scalar-relativistic r2SCAN run on free pair of neutral aluminum and yttrium atoms, positive sign corresponds to δ+ on Y, lowest electronic state obtained finished: electric dipole moment μ(r = 1.1 Å) = 3.69 D, electric dipole moment μ(r = 1.2 Å) = 4.09 D, electric dipole moment μ(r = 1.3 Å) = 4.46 D, electric dipole moment μ(r = 1.4 Å) = 4.87 D, electric dipole moment μ(r = 1.5 Å) = 5.23 D, electric dipole moment μ(r = 1.6 Å) = 5.52 D
rev-vdW-DF2 run on gaseous C14H42Si7 (SMILES C[Si](C)(C)[Si]1([Si](C)(C)C)[Si](C)(C)[Si](C)(C)[Si](C)(C)[Si]1(C)C), from the crystal with space group C2, 2 formula units per primitive cell finished: dipole moment = 0.24 D, average silicon–carbon bond length = 1.897 Å, mean Si-Si bond length = 2.364 Å
PBE0-D3(BJ) run on gaseous Bi(OMe)3 finished: dipole moment = 0.54 D, E_HOMO = -7.61 eV, calculated HOMO–LUMO gap = 6.80 eV, zero-point correction = 326.5 kJ/mol, entropy at 298 K and standard pressure = 441 J/(mol K), wavenumber of the strongest IR-active mode in the harmonic approximation = 1117 cm-1
PBE0-D3(BJ) run on gaseous [Ti(OMe)4]2 finished: dipole moment = 0.04 D, E_HOMO = -7.52 eV, calculated HOMO–LUMO gap = 6.49 eV, zero-point correction = 884.4 kJ/mol, entropy at 298 K and standard pressure = 802 J/(mol K), wavenumber of the strongest IR-active mode in the harmonic approximation = 1150 cm-1